hybrid DFT (HSE06) run on aphthitalite (K₁.₅Na₀.₅SO₄) finished: calculated lowest direct bandgap = 7.57 eV, calculated Eg^SOC = 7.45 eV
hybrid DFT (HSE06) run on barium platinum oxide Ba₃PtO₆ (space group C2/m) finished: calculated lowest direct bandgap = 0.49 eV